Computed values

crystal  case  theory  remark  result
silicon (100) surface (2×1) whose dimers each carry one hydrogen atom and one NH2 group, with all the groups on the same side of the row  Si atom (in ClH2Si; bonded to 2 H and Cl, and to N of the surface) of reacted SiH2Cl2 (split into ClH4NSi (with NH2 from the slab, with no bond to the surface) and Cl (on Si)), coverage 0.85 × 10¹⁴ cm⁻²  r2SCAN+rVV10  other products may be lower  internuclear distance of the silicon-hydrogen bond 1.48 Å; internuclear distance of the silicon-chlorine bond 2.09 Å; length of the Si-N bond to the substrate 1.69 Å; height h above the top non-H atom of the adsorbate-free slab 2.6 Å
a-Al2O3 (7.2 F/nm²)  Si atom (bonded to H and 3 N) of intact adsorbed SiH(NMe2)3, coverage 0.90 × 10¹⁴ cm⁻²  r2SCAN+rVV10  one small patch, and a learned potential made the glass; the surface is metastable, as it has a lower form  internuclear distance of the silicon-hydrogen bond 1.47 Å; distance from Si to its nearest bonded N neighbour 1.71 Å; Si-N bond length (max) 1.84 Å; height h above the top non-H atom of the adsorbate-free slab 1.0 Å
α-cristobalite SiO2(101) slab with single (Q3) silanols at a coverage of 4.9 nm⁻²  Si atom (in C2H6NSi; bonded to H, N and C, and to O of the surface) of the adsorbed product of the step O-SiH(NMe2)2* → O-SiH(NMeCH2)* + HNMe2 (earlier: SiH(NMe2)3 binds at O-H and loses NMe2 as HNMe2), coverage 0.61 × 10¹⁴ cm⁻²  r2SCAN+rVV10  the product may have lower forms  internuclear distance of the silicon-hydrogen bond 1.47 Å; internuclear distance of the silicon-nitrogen bond 1.72 Å; internuclear distance of the silicon-carbon bond 1.82 Å; length of the Si-O bond to the substrate 1.60 Å; height h above the top non-H atom of the adsorbate-free slab 1.4 Å
bare Ru(0001)  Si atom (in SiH; bonded to H, and to 3 Ru of the surface; one of 2 alike) of reacted Si2H6 (split into H2Si2 (on Ru) and 4 × H (on Ru)), coverage 0.99 per nm²  r2SCAN+rVV10  other products may be lower  internuclear distance of the silicon-hydrogen bond 1.49 Å; minimum Si–Ru bond distance to the substrate 2.33 Å; longest Si–Ru(surf) bond length 2.36 Å; height h above the top non-H atom of the adsorbate-free slab 1.8 Å
bare C54-TiSi2(001)  Si atom (in Cl2HSi; bonded to H and 2 Cl, and to Si of the surface) of reacted SiHCl3 (split into Cl2HSi (on Si and Ti) and Cl (on Ti)), coverage 0.64 per nm²  r2SCAN+rVV10  the thin slab distorts; the surface is metastable, as it has a lower form; other products may be lower  internuclear distance of the silicon-hydrogen bond 1.48 Å; internuclear distance of the silicon-chlorine bond 2.16 Å; adsorbate–surface Si–Si bond length 2.33 Å; height h above the top non-H atom of the adsorbate-free slab 2.3 Å
hydrogen-passivated Si0.5Ge0.5(100)-2×1 surface (one H on each dimer atom)  surface Si atom (bonded to H, Si and 2 Ge; 0.1 Å below the surface's top heavy atom; one of 2 alike)  r2SCAN+rVV10  one random arrangement of the alloy  internuclear distance of the silicon-hydrogen bond 1.49 Å; Si–Si bond length 2.35 Å; distance from Si to its nearest bonded Ge neighbour 2.39 Å; Si-Ge bond length (max) 2.44 Å
β-Si3N4 (0001) facet functionalized with NH2 at 6.0/nm² and NH at 6.0/nm²  Si atom (in H4NSi; bonded to 2 H and N, and to N of the surface) of the adsorbed product of the step N-SiH2I* + NH3 → N-SiH2(NH2)* + HI (earlier: SiH2I2 binds at N-H and loses I as HI), coverage 0.67 × 10¹⁴ cm⁻²  r2SCAN+rVV10  the product may have lower forms  internuclear distance of the silicon-hydrogen bond 1.49 Å; internuclear distance of the silicon-nitrogen bond 1.73 Å; length of the Si-N bond to the substrate 1.70 Å; height h above the top non-H atom of the adsorbate-free slab 1.6 Å
bare (010) surface of NiSi (space group Pnma, b < a and b < c)  surface Si atom (bonded to H, 4 Ni and Si; 0.1 Å above the adsorbate-free surface's top heavy atom) beside reacted HI (split into I (on Si) and H (on Si)), coverage 0.89 × 10¹⁴ cm⁻²  r2SCAN+rVV10  the thin slab distorts; the surface is metastable, as it has a lower form; other products may be lower  internuclear distance of the silicon-hydrogen bond 1.50 Å; distance from Si to its nearest bonded Ni neighbour 2.27 Å; Si-Ni bond length (max) 2.45 Å; Si–Si bond length 2.48 Å
clean CoSi2(111) with the surface stacking sequence Si/Co/Si  surface Si atom (bonded to H, 3 Co and 2 Si; level with the adsorbate-free surface's top heavy atom) beside reacted trisilylamine (split into H7NSi3 (on Co and Si), H (on Co) and H (on Co and Si)), coverage 0.91 × 10¹⁴ cm⁻²  r2SCAN+rVV10  other products may be lower  internuclear distance of the silicon-hydrogen bond 1.71 Å; distance from Si to its nearest bonded Co neighbour 2.20 Å; Si-Co bond length (max) 2.24 Å; Si–Si bond length 2.58 Å